1. C [Fd-3m], Na on C's site, charge -2, spin 1/2, about C3v symmetry, nucleus: C with 4 C at 1.47 to 1.56 Å and 1 Na at 2.46 Å, 1.47 Å from the atom with the most spin, mean of 3 alike: r2SCAN on HSE06 geometries (remark: in a test radical the isotropic part was over 25% off the all-electron value) ¹³C isotropic hyperfine parameter a_iso -21.9 MHz, b(¹³C) (where A∥ = a + 2b) -0.94 MHz
2. 3C-SiC, antisite Si on the C sublattice, 3C polytype, charge +1, spin 1/2, about Cs symmetry, nucleus: C with 4 Si at 1.85 to 1.91 Å, 3.15 Å from the atom with the most spin, mean of 2 alike: PBEsol on HSE06 geometries ¹³C isotropic hyperfine parameter a_iso 7.32 MHz, b(¹³C) (where A∥ = a + 2b) 6.52 MHz, spin-up minus spin-down electron count in the atom's Voronoi cell 0.061 electrons